Computed values

With RPBE on rescaled PBEsol geometries, we obtain for the solute Zn on the (111) surface of Cu [Fm$\bar{3}$m, #225] (zinc coverage of one atom per 7.6 Å of step, on unreconstructed vicinal (332) with terraces of width 11.7 Å and close-packed B steps exposing triangular microfacets) (remark: the same calculation in r2SCAN+rVV10 missed its lab check; sensitive to the k-mesh; the binding is too near zero to tell its sign) a step binding energy (most stable step site vs. most stable terrace site, positive if the step is favored) of 0.05 eV, a change in step energy per unit length on moving Zn from the terrace to the step of -6 meV/Å, a log₁₀ of the step/terrace Boltzmann population ratio per site at 25 °C (lowest-energy site of each, dilute limit) of 0.9, a log₁₀ of the step/terrace Boltzmann population ratio per site at 200 °C (lowest-energy site of each, dilute limit) of 0.5 and a log₁₀ of the step/terrace Boltzmann population ratio per site at 400 °C (lowest-energy site of each, dilute limit) of 0.4. Calculations on the solute Ru on the (111) surface of Rh [Fm$\bar{3}$m, #225] (ruthenium coverage of one atom per 8.0 Å of step, on unreconstructed vicinal (332) with terraces of width 12.3 Å and close-packed B steps exposing triangular microfacets) with LDA on rescaled PBEsol geometries (remark: the same calculation in r2SCAN+rVV10 missed its lab check) yield a step binding energy (most stable step site vs. most stable terrace site, positive if the step is favored) of 0.24 eV, a change in step energy per unit length on moving Ru from the terrace to the step of -30 meV/Å, a log₁₀ of the step/terrace Boltzmann population ratio per site at 25 °C (lowest-energy site of each, dilute limit) of 4.0, a log₁₀ of the step/terrace Boltzmann population ratio per site at 200 °C (lowest-energy site of each, dilute limit) of 2.5 and a log₁₀ of the step/terrace Boltzmann population ratio per site at 400 °C (lowest-energy site of each, dilute limit) of 1.8.